Simulation summary

bare amorphous InGaZnO4, N atom (bonded to 2 C and Sn, and to Zn of the surface) of intact adsorbed Sn(NMe2)4, coverage 0.86 per nm²
functional: PBEsol ΔSCF on r²SCAN+rVV10 geometries
remark: not checked against measurements; one small patch, and a learned potential made the glass
core-level N 1s binding-energy shift (relative to N bonded to 2 C and Sn in gaseous Sn(NMe2)4): 1.18 eV

cubic RhAl (rhodium aluminide) [#221], H atoms randomly occupying interstitial sites, defect-to-lattice-site ratio 2.8:100
functional: DFT (PBEsol)
typical distance from H to the nearest H: 4.51 Å
typical distance from H to the nearest Al: 2.13 Å
typical distance from H to the nearest Rh: 1.65 Å
typical distance from Al to the nearest Al: 2.95 Å
typical distance from Al to the nearest Rh: 2.56 Å
typical distance from Rh to the nearest Rh: 2.96 Å

orthorhombic Au3Y [#59], r²SCAN meta-GGA geometry, axes labelled b, c, a from longest to shortest
functional: DFT (PBEsol)
product ρλ of resistivity and mean free path (constant mean free path, along a): 16.5 ×10⁻¹⁶ Ω m²
product ρλ of resistivity and mean free path (constant mean free path, along b): 13.7 ×10⁻¹⁶ Ω m²
product ρλ of resistivity and mean free path (constant mean free path, along c): 19.6 ×10⁻¹⁶ Ω m²
product ρλ of resistivity and mean free path (constant mean free path, from the conductivity's mean over directions): 16.2 ×10⁻¹⁶ Ω m²

aqueous-phase reaction [Sn(NH3)3(H2O)2]²⁺ + NH3 → [Sn(NH3)4]²⁺ + 2 H2O
functional: DLPNO-CCSD(T)/CBS//B3LYP-D4 plus ωB97M-V/SMD solvation with no outer waters
remark: the same calculation in ωB97M-V/SMD missed its lab check; the method's mean absolute error on like measurements is 9.5 log units
log10 of the binding constant at 25 °C: 3.3

α-cristobalite SiO2(101) with 4.9 single silanols per nm², reaction O-AlEt2* + NH2 → O-AlEt(CH2CH2)* + NH3 (hydrogen abstraction by a radical; following O-H* + AlEt3 → O-AlEt2* + C2H6; the grafted Al is bonded to one O and one OH of the surface), 1.63 nm² cell
functional: RPBE//r²SCAN+rVV10
remark: not checked against measurements; depends by tenths of an eV on whether the radical is hydrogen-bonded; depends on whether the radical takes a hydrogen bond
activation barrier (from the adsorbed state): 0.16 eV
transition-state energy (relative to the separated reactants): -0.16 eV
reverse barrier (from the adsorbed products): 0.85 eV
overall barrier (largest rise from any state to a later one, desorption included): 0.46 eV

Tl-doped SiGe (F-43m, 6.25% of Si sites substituted, 1.5×10²¹ cm⁻³), ordered alloy supercell, periodic charge-neutral doping, pristine r2SCAN lattice constants, SOC not included
functional: HSE06 on r²SCAN geometries
remark: this method missed its lab check
theoretical change in the band gap on doping (between the host-like band edges): -0.251 eV

isolated Ru adatom at the A-type step (square microfacet) of Ru(0001), with every third edge site occupied by Bi
functional: DFT (PBEsol)
remark: the adatom is metastable, as it's lower once it enters or rearranges the surface; functionals disagree on its spin; the added element's arrangement is assumed
distance to the nearest Ru atom (at the step's foot): 2.45 Å
Bader charge (at the step's foot): -0.03 e
magnitude of its Hirshfeld spin moment (at the step's foot): 0.00 μB

gas-phase formation of Ga(CH3)2I and SiH2ICH3 from Ga(CH3)3 and SiH2I2 via ligand exchange
functional: ωB97X-D3(BJ)
Ga-I distance (new bond in the first product): 2.49 Å
Ga-I Mayer bond order (new bond in the first product): 1.03
Hirshfeld charge on the Ga in the first product: 0.47 e

amorphous Al2O3 with 7.2 OH per 100 Å² of surface, reaction [C4H10O3Si]H* + MoCl5 → [C4H10O3Si]MoCl4* + HCl at a full inhibitor layer of butyltrihydroxysilane (bound by Si(nBu)(OH)3 + OH* → SiC4H11O3* + H2O; 3.6 per nm²), less one molecule per cell,, 1.11 nm² surface unit cell, gas-phase pressure of 10 Pa
functional: transition-state theory on rev-vdW-DF2//r²SCAN+rVV10
remark: not checked against measurements; one patch of a glass that a learned potential made; the reference layer relaxed to a lower form; the slab has a lower form; with estimated vibrations
log10 of the rate constant of the reaction from the adsorbed state in s⁻¹ (400 °C): 6.7

Ge–O bond cleavage in GeF3-OGe(OH)3 (a cluster model of GeO2) by H2O2 in aqueous solution with the reagent's O–O bond left intact, with 3 extra explicit water molecules and 1 M etchant, via an associative route other than the lowest route identified
functional: r²SCAN-D4/SMD//B3LYP-D4
remark: this method missed its lab check; rough, as a constrained structure stands in for a saddle
Gibbs energy barrier at 25 °C (largest rise from the reactants or any minimum reached first): 42.8 kJ/mol

Al self-diffusion along the coherent interface of Al(111) with Ti-terminated TiN(111), lattices matched 1:1 by surface cells, in-plane rotation 0°, TiN lattice strained to fit by -5.6% and -5.6%
functional: DFT (PBEsol)
remark: the same calculation in r2SCAN missed its lab check; an idealized interface; may depend on the cell's width; the saddle lies below the minimum in this method, so it's no true barrier
activation energy in the easiest direction minus the bulk's: 0.00 eV

O diffusion into the Al/Ni-terminated NiAl(110) surface, O coverage 10.0 nm⁻² (7 per cell), least strongly bound atom, lowest-energy adsorption site → lowest-energy subsurface site (depth ≤ 2.15 Å), others stay on the surface
functional: rev-vdW-DF2
remark: not checked against measurements; the saddle leads to a state with another adatom moved
overall barrier (without zero-point energy): 1.77 eV
zero-point correction to the barrier: -0.02 eV
rate prefactor (300 °C): 6.6e+12 s⁻¹

Mo(110), with half a layer of O in threefold hollows (2×1), after adsorbing 10.7 Cl per nm², 1.12 nm² cell
functional: r²SCAN+rVV10
remark: a rebuilt layer, which a real surface needn't reach
mean Bader charge (added Cl bonded to 3 Mo): -0.53 e
mean Cl-Mo bond length (added Cl bonded to 3 Mo): 2.500 Å

gas-phase dissociative electron attachment e⁻ + Ru(Me-amd)(CO) → Ru(Me-amd)⁻ + CO, Me-amd: N,N'-dimethylacetamidinato
functional: ωB97M-V//ωB97X-D3(BJ)
remark: not checked against measurements; far from the other functionals
thermochemical threshold energy at 0 K: 1.90 eV

MoI3/t-MoSi2(112) (Si-terminated)
functional: rev-vdW-DF2
remark: this method missed its lab check
adsorption energy (negative if bound): -5.58 eV
formation energy (against Mo(s), HI(g) and H2(g)): -4.70 eV

entrance-channel complex of the gas-phase Nb(CH3)3Cl2 + BH3 → NbH(CH3)3Cl + BH2Cl exchange reaction, multiplicity = 1
functional: r²SCAN-D4//ωB97X-D3(BJ)
remark: not checked against measurements
enthalpy at 298 K relative to the separated reactants: -141.8 kJ/mol

a-InGaZnO (In:Ga:Zn = 10:1:1), In atom (bonded to 5 O and 1 H; to 6 O without the defect; 2.13 Å from the defect) at an O vacancy holding two H (charge 0; as two H on metals; the missing O was bonded to 4 In; nearest metals In at 2.1 Å, In at 2.2 Å, In at 2.3 Å, In at 2.3 Å and In at 3.4 Å)
functional: r2SCAN meta-GGA
remark: such values missed their lab check, which had only other elements; a learned potential made the glass; the sign means little, as η is near 1
quadrupole coupling C_Q of ¹¹⁵In: 213 MHz
field-gradient asymmetry η: 0.91

Hf [P63/mmc], Co migration by the interstitial mechanism
functional: r2SCAN meta-GGA
magnetic moment of Co (in the lowest state): 0.0 μB
relaxation volume (in the lowest state): 14.8 Å³
shortest Co-Hf distance (in the lowest state): 2.36 Å

monoclinic (P21/c) Hf0.5Zr0.5O2 with Ga on 12.5% of the cation sites and compensating vacancies on 3.12% of the O sites, clamped to the polar phase's (001) plane at 0% biaxial strain, in its own lowest orientation, one quasi-random Hf14Zr14Ga4O62 cell
functional: DFT (PBEsol)
remark: not checked against measurements
shortest edge of the pseudocubic cell: 5.013 Å
middle edge of the pseudocubic cell: 5.244 Å
longest edge of the pseudocubic cell: 5.259 Å

an O vacancy holding two H in amorphous Ga-Zn oxide (Ga:Zn = 1:1), mean over sites
functional: HISS + transition-state theory with r²SCAN prefactors
remark: a learned potential made the glass; not checked against measurements
log10 of the lowest-barrier hop's rate per second (charge 0, H moves among the metals, at 100 °C): -1.4
log10 of the lowest-barrier hop's rate per second (charge 0, H moves among the metals, at 250 °C): 2.8
log10 of the lowest-barrier hop's rate per second (charge 0, H moves among the metals, at 400 °C): 5.2

pristine TiN(100), reaction MoO2Cl2 → MoO2Cl* + Cl* at a full inhibitor layer of 1,2,4-triazole (bound by triazole → C2H2N3* + ½ H2; 5.6 per nm²), in-plane cell area 1.78 nm²
functional: rev-vdW-DF2//r²SCAN+rVV10
remark: not checked against measurements; its electronic state is in doubt
activation barrier (from the adsorbed state): 1.93 eV

a-InGaZnO (In:Ga:Zn = 1:1:4), O atom (bonded to 1 Ga and 3 Zn; 2.79 Å from the defect) at an O vacancy holding one H (charge -1; as H on metal; the missing O was bonded to 4 Zn; nearest metals Zn at 1.1 Å, Zn at 1.6 Å, Zn at 2.2 Å, Zn at 3.2 Å and Zn at 3.3 Å)
functional: LAK on r²SCAN geometries
remark: such values missed their lab check; a learned potential made the glass; metals trap two of the electrons, and in HSE06 such forms are almost never as stable as charge +1; includes a lasting rearrangement of the glass
quadrupole coupling C_Q of ¹⁷O: -0.91 MHz

ZrO2 [P42/nmc], interstitial Cu
functional: DD-RSH-CAM
remark: a lower state may be missing; this method missed its lab check on levels
zero phonon line (hole capture at charge +1): 3.71 eV
relaxation energy (hole capture at charge +1): 1.47 eV
mean phonon energy (hole capture at charge +1): 54 meV
lower bound on the Huang Rhys factor (hole capture at charge +1): 27.1
classical barrier to nonradiative capture (hole capture at charge +1): 0.85 eV
emission peak if radiative (hole capture at charge +1): 2.24 eV

gas-phase ion-pair formation e⁻ + MeNHNH2 → NH2NHCH2⁺ + H⁻ + e⁻, parent molecule: methylhydrazine
functional: PBE0-D3(BJ)//ωB97X-D3(BJ)
remark: not checked against measurements
thermochemical threshold energy at 0 K: 9.17 eV